DFT results

[r²SCAN+rVV10] (110) superlattice composed of the perovskites BaTiO3 and BaZrO3, 2 and 2 cation planes in turn, stress-free, space group Pma2 (remark: not checked against measurements): ECN of Ti = 5, maximum Ti displacement from the ideal position = 0.20 Å, ⟨Zr–X⟩ bond length = 2.091 Å, length of the shortest bond to any zirconium atom = 2.074 Å, ECN of Zr = 6, maximum Zr displacement from the ideal position = 0.07 Å
[r²SCAN+rVV10] titanium-doped ZrO2 in the polar Pca2_1 phase, Ti on 12.5% of cation sites, in-plane lattice fixed to the polar phase's (111) plane at 0% biaxial strain, most stable orientation of this phase, one Zr28Ti4O64 special quasirandom structure: effective coordination number (ECN) of Ti = 5.8, mean interatomic distance from Ti to its bonded neighbors = 2.003 Å, effective coordination number (ECN) of Zr = 6.7, mean interatomic distance from Zr to its bonded neighbors = 2.139 Å, effective coordination number (ECN) of O = 3.3, mean interatomic distance from O to its bonded neighbors = 2.117 Å